We ran r2SCAN+rVV10 on rev-vdW-DF2 geometries on an ordered monolayer of the carboxylic acid C19H38O2 (R-COOH → RCOO* + H*, R = octadecyl, H* on a surface anion) on bare (001)-oriented monoclinic ZrO2 surface (remark: this kind of calculation missed its lab check; at one density or more, includes a rearrangement of the surface) and found that its optimal packing density in terms of energy per molecule, comparing 2.48 and 3.73 is 2.48 molecules/nm².
We ran r2SCAN on r2SCAN+rVV10 geometries on the reaction Se-Se + CH3OH → Se-OCH3 + H-Se of one molecule with one Se-Se bond in GeSe2 in non-crystalline form (at one 2.34 Å bond picked as typical, with the attacked Se bonded to 1 Se and 1 Ge, and the leaving Se to 1 Se and 1 Ge at an angle of 98° to the bond) (remark: not checked against measurements; a learned potential made the glass; counted from a lower form of the glass) and found that its pre-reactive complex energy relative to the separated reactants (free molecule and empty glass) is -0.21 eV.
We ran r2SCAN+rVV10 on the reaction LaI2* + Cl* + HI(g) → LaI3* + HCl(g) at a top La atom (originally bonded to 8 Cl) on LaCl3(10-10) slab (1.96 nm² cell) (remark: not checked against measurements; a state may be metastable) and found that its energy change on ligand uptake is 0.16 eV.
When a (100)-cut slab of alpha-PbO2-type GeO2 (Pbcn) with 6 cationic layers and vacuum on both sides (indexed on a 4.3 × 5.3 × 4.8 Å cell, with 1 H2O taken up on each face per 25 Å² cell) is calculated with PBEsol on r2SCAN+rVV10 geometries (remark: the same calculation in r2SCAN+rVV10 missed its lab check), the surface formation energy (mean of both faces, relative to the crystal and free H2O at 0 K) is 0.39 J m⁻² and the ΔE_ads per H2O vs. the bare slab (exothermic if negative) is -1.977 eV.
When La on Hf's site next to Nb on Hf's site in monoclinic HfO2 (space group P21/c) (charge +1, spin 1/2, about C1 symmetry, nucleus: Hf with 7 O at 2.03 to 2.28 Å, 2.21 Å from the atom with the most spin) is calculated with DD-PBE0 on HSE06 geometries, the atomic spin population (Voronoi partitioning) is 0.004 electrons.
We ran rev-vdW-DF2 on HCO* → CO* + H* on Al/Cu-terminated θ-CuAl2(101) (remark: this method missed its lab check; the surface itself rearranges) and found that its energy barrier for the surface reaction from the adsorbed initial state is 1.09 eV.
We ran r2SCAN on B trapped at a vacancy of Ru in Ru2Al3 (space group I4/mmm) (B next to 4 Ru and 1 Al, one Al atom moved from its own site to a site of Ru) and found that its lowest of the three local vibrational mode energies of B (host atoms fixed) is 62 meV, its energy quantum of the second-highest of the three localised boron vibrations with the host held fixed is 64 meV and its highest vibrational mode energy ħω of B (host atoms fixed) is 64 meV.
When a Zn atom (bonded to 4 O; 3.92 Å from the defect) at an O vacancy with one H 2.1 Å away (charge -1; as H on metal; the missing O was bonded to 2 In and 2 Zn; the metals nearest to the vacant site are Zn at 1.7 Å, In at 2.0 Å, Zn at 2.3 Å, In at 2.6 Å and Zn at 2.6 Å) in non-crystalline In-Zn oxide of metal composition In:Zn = 1:3 is calculated with HSE06 on r2SCAN geometries (remark: such values missed their lab check; a learned potential made the glass; it may ionize in a larger cell; metals trap two of the electrons, and in HSE06 such forms are almost never as stable as charge +1), the zinc-67 quadrupolar coupling C_Q is -29.8 MHz.